DFT results

orthorhombic CsLuO6Ti2 [Amm2]; PBEsol+U; mean atomic volume 12.5 A^3/atom
NbWO5 [I4mm], at 6 GPa; PBE; DOS within ~0.2 eV of EF 0.269 states/eV per atom
tetragonal ordered In0.2Ga0.8P [I-4]; PBEsol (remark: without LO-TO splitting); highest phonon wavenumber at q = 0 (without LO–TO splitting) 375 cm^-1
TaNbC2 [R-3m], +1.5% uniaxial strain along [0001]; PBEsol; DOS within ~0.2 eV of EF 0.338 states/eV per atom; ⟨vF⟩ 7.518 10⁵ m/s; energy relative to the unstrained structure 3.408 meV atom⁻¹; uniaxial stress (+ tensile, − compressive) 6.739 GPa